DFT results

According to EAM (force field), the (11-20) surface of Pt2PdNi3 (P3m1) (8.0 Å film) has a γ_surf of 2.13 J m⁻².
According to MS1, the (100) surface of SrScSn (P4/nmm) (7.2 Å film) (remark: doubtful: it includes the strain energy of another functional's geometry) has a γ_surf of 0.88 J m⁻².
According to PBEsol, the (100) face of As4BeSn2Zn (I-42m, No. 121) (8.7 Å thick film) has a γ_surf of 0.92 J m⁻².
According to PET-OMat-S (machine-learned potential), the (11-20) face of CoNi2Ru (P-6m2, No. 187) (6.4 Å thick film) has a γ_surf of 2.42 J m⁻².
At the r2SCAN+SOC level, the (110) surface of Pb4SnSeTe4 (I4mm) (12.7 Å film) (remark: doubtful: it includes the strain energy of another functional's geometry) shows a γ_surf of 0.12 J m⁻².
At the GAM level, the (11-20) face of CF2N2Sr2 (P-3m1, No. 164) (10.0 Å thick film) (remark: doubtful: it includes the strain energy of another functional's geometry) shows a γ_surf of 0.58 J m⁻².
According to LDA, the (010) face of STi3 (Cmcm, No. 63) (9.2 Å thick film) (remark: doubtful: it includes the strain energy of another functional's geometry) has a γ_surf of 2.28 J m⁻².
According to HSE06, the (10-10) surface of MgAu2Ga (P63/mmc) (7.6 Å film) (remark: doubtful: it includes the strain energy of another functional's geometry) has a γ_surf of 1.23 J m⁻².